## brownmillerite-type Sr₂Co₂O₅ in Ima2
r2SCAN meta-GGA results
paramagnetic Curie temperature θ_p: 17 K

## YHBrCl in P6̄m2
r2SCAN+rVV10 results
ab-plane effective electron mass: 2.1 m_e
c-axis electron effective mass: 1.9 m_e